Computed values

Co-decorated (20-21)[1-210] symmetric tilt grain boundary in hcp Ru, with 1.39 solute atoms per square nanometre by r2SCAN (remark: this method missed its lab check) -> minimum segregation energy over all sites, relative to the most stable bulk Ru site (negative if bound) -0.34 eV